Calculated properties

With DFT-PBEsol, we obtain for a (100) slab of FeB-type TiSi (9.7 Å film) a work function of 3.02 eV.
Calculations on a (11-20) slab of RuPt (space group P-6m2, no. 187) (8.2 Å film) with DFT-PBEsol yield a work function of 5.07 eV.
Calculations on a (11-20) slab of NiCu3 (space group R-3m, no. 166) (6.2 Å film) with DFT-PBEsol (remark: doubtful: the cells may be in different spin or electronic states, so their differences needn't come from the stated change) yield a work function of 4.56 eV.
Calculations on a (111) slab of ferrite (Fe) (7.3 Å film) with DFT-PBE yield a work function of 3.88 eV. When it is measured, the work function is 4.81 eV (bcc, single crystal, (111) face, photoemission).
With DFT-PBEsol, we obtain for a (111) film of Au3Cu (about 9 Å thick, with Hg for the outermost Au) a work function of 4.50 eV.
Calculations on a (11-20) slab of PbGe (space group P3m1, no. 156) (5.8 Å film) with DFT-PBEsol yield a work function of 3.97 eV.
With DFT-PBEsol, we obtain for a neutral Cr-on-Te antisite (site 2 of 4) in a sheet of VCr2SeSTe4 (27-atom cell) (remark: not the ground state; doubtful) a work function of 4.76 eV.
With PBE+D3(BJ), we obtain for a 2D sheet of NbSSe (space group Pm, no. 6) (1 layer) a work function of 5.77 eV.
With DFT-PBEsol, we obtain for the (11-20) surface of Ge6SiC (space group P3m1) (5.7 Å film) a work function of 4.74 eV.
With DFT-r2SCAN, we obtain for a (101) slab of gamma-TiAl (space group P4/mmm, no. 123) (6.9 Å film) a work function of 4.37 eV.
With DFT-PBEsol, we obtain for a thin (001)-oriented layer of AuCu5 (about 13 Å thick ({111} on the underlying cubic axes)) a work function of 4.54 eV.
With DFT-PBE, we obtain for a (11-20) slab of TaNbC2 (space group P-6m2, no. 187) (9.2 Å film) a work function of 3.92 eV.
Calculations on a (110) slab of YInN2 (space group P4/mmm, no. 123) (11.9 Å film) with DFT-PBE yield a work function of 3.65 eV.
With PBE+D3, we obtain for the (10-10) surface of AuCuSn2 (space group P-3m1) (11.0 Å film) a work function of 4.31 eV.
With DFT (LDA), we obtain for a 2D sheet of TaSnS4 (space group P2/m, no. 10) (2 layers) a work function of 5.80 eV.
With RPBE, we obtain for a (100) slab of h-TiAl2 (9.8 Å film) a work function of 4.10 eV.
Calculations on a 2D sheet of CdI2-type FeBr2 (space group P-3m1, no. 164) (3 layers) with rev-vdW-DF2 yield a work function of 5.42 eV.
Calculations on the (110) surface of NiCuZn2 (space group Pmmm) (8.3 Å film) with DFT-PBEsol yield a work function of 4.84 eV.
With DFT-PBE, we obtain for a neutral selenium-site vacancy in a sheet of TiSSe (36-atom cell) (remark: doubtful) a work function of 5.48 eV.
With DFT-PBE, we obtain for the (100) surface of CrTaO4 (space group Cmmm) (9.8 Å film) a work function of 4.92 eV.
Calculations on the (0001) surface of TaGe2 (space group P6222) (11.2 Å film) with rev-vdW-DF2 yield a work function of 4.54 eV.
Calculations on a (101) slab of Fe2B (space group I4/mcm, no. 140) (4.8 Å film) with DFT-PBEsol yield a work function of 4.45 eV. As measured, Fe2B (I4/mcm) has a work function of 3.3 eV.
With DFT-PBE, we obtain for the (11-20) surface of MoCoNiSi3 (space group R3m) (5.7 Å film) a work function of 4.44 eV.
With PW91, we obtain for a (110) slab of InLiO (space group P4/mmm, no. 123) (4.3 Å film) a work function of 3.79 eV.
Calculations on a thin (001)-oriented layer of TaC (about 11 Å thick) with PBE+SOC yield a work function of 3.60 eV.
Calculations on the (11-20) surface of Si3CGe2 (space group P3m1) (7.2 Å film) with DFT (LDA) yield a work function of 4.88 eV.
Calculations on a (100) slab of PtNiSi2 (space group Pmn21, no. 31) (7.0 Å film) with DFT (LDA) yield a work function of 4.96 eV.
With DFT-PBE, we obtain for a (10-10) slab of Ta2NbN3 (space group P-62m, no. 189) (9.0 Å film) a work function of 4.73 eV.
Calculations on a thin (0001)-oriented layer of In (about 14 Å thick) with DFT-PBE yield a work function of 3.88 eV.
Calculations on the (110) surface of WGeSi (space group I4mm) (4.6 Å film) with DFT-PBEsol yield a work function of 4.59 eV.
Calculations on a (110) slab of Mo2CoNi (space group Pmmm, no. 47) (8.6 Å film) with DFT (LDA) yield a work function of 5.34 eV.
Calculations on the (100) surface of beta-Sn (space group I41/amd) (17.3 Å film) with DFT (LDA) yield a work function of 4.28 eV. In the lab, the (100) surface of Sn (I41/amd) shows a work function of 4.4 eV ((100) face).